Calculated properties

| Compound | Space group | Case | Theory | Remark | Result |
|---|---|---|---|---|---|
| bare Ge(100), with buckled dimers (p(2×2)) | - | C atom (bonded to 3 H and N; one of 2 alike) of intact adsorbed HNMe2, coverage 0.78 per nm² | r²SCAN ΔSCF on r²SCAN+rVV10 geometries | not checked against measurements | C 1s binding energy shift with respect to C bonded to 3 H and N in gas-phase dimethylamine -0.28 eV; initial-state part of the C 1s shift (relative to C bonded to 3 H and N in gaseous HNMe2) 1.83 eV; final-state (screening) part of the C 1s shift (relative to C bonded to 3 H and N in gaseous HNMe2) -2.11 eV |
| cubic ZnSe | - | interstitial hydrogen atom (H_i), charge -1, C2v symmetry, local vibrational mode: the highest of 3, an asymmetric Zn-H-Zn stretch | RPBE at r²SCAN's lattice | the structure may be metastable in r2SCAN | vibrational wavenumber in the harmonic approximation using a cell with 64 sites and a single k point 1259 1/cm |
| diffusion of P within the plane of the Σ3 (111)/[1-10] symmetric tilt GB of FCC Ir | - | - | RPBE | the same calculation in r2SCAN missed its lab check | energy of the segregated solute minus that at its most stable site in bulk Ir -0.18 eV |
| GaAs | #216 | substitutional Sb on the As site at the Ga core of the Lomer edge dislocation, Burgers vector 1/2⟨110⟩, line along ⟨110⟩, glide plane (001), core structure: 5/7 ring, one defect per 16.0 Å of line | r2SCAN | this method missed its lab check in Si; the clean dislocation would itself be charged; the crystal between the cell's cores is strongly sheared | binding energy to the dislocation in charge state 0 (positive = attractive) 0.76 eV |